First-principles data

Crystal & Symmetry & Case & Functional & Remark & RPBE energy barrier for dissociative chemisorption of H2(g) [eV] & RPBE transition-state energy for H2 dissociation [eV] & RPBE energy of H2 fragments coadsorbed on neighboring sites [eV] \\
\hline
trigonal Ru2IrP2 & P-3m1 & (0001)-oriented surface & RPBE & - & 0.10 & 0.10 & -0.32 \\
tetragonal LaRuCuSn2 & P4/nmm & (112)-oriented surface & RPBE & on (112), nearest to Ru & 0.28 & 0.28 & -0.54 \\